First-principles data

DFT-HSE06 run on LaPd2GeSi (I4mm), on the lattice of LaCu2GeSi (remark: without LO-TO splitting) finished: top zone-centre optical mode = 351 cm⁻¹
HSE06+D3(BJ) run on 3R-WS2, (0001)-plane biaxial strain: +4.5%, cell clamped out of plane finished: calculated Eg = 0.74 eV [observed: unstrained WS2 (3R, R3m): optical gap = 2.07 eV]